DFT results

Compound, Symmetry, Functional, Main peak position of the TDDFT energy-loss function [eV]
hexagonal Pd2Si, P-62m, time-dependent r2SCAN, 23.5